Simulation summary

Calculations on Si3GeC4 (Cm, #8) (Cm order with 33% unlike pairs) with HSE06 yield an energy of formation of -0.13 eV/atom.

With r2SCAN, we obtain for FeCd2Al3Ga3 (P-62m) (remark: doubtful) an energy of formation of 0.10 eV/atom.

Calculations on CsPbInCl6 (P312) with PBEsol yield an energy of formation of -1.41 eV/atom.

With PBEsol, we obtain for MgPb2SeTe2 (Immm) an energy of formation of -0.56 eV/atom.